{"compound": "H-covered Ge(110) surface, apart from the reacting sites", "system": "reaction Ge2H6(g) → Ge2H5* + H* (dissociative adsorption) at two bonded surface atoms (bare Ge and bare Ge), surface cell area 1.36 nm²", "method": "r2SCAN+rVV10", "length of the new Ge-Ge bond in the product [Å]": 2.44, "length of the new H-Ge bond in the product [Å]": 1.54}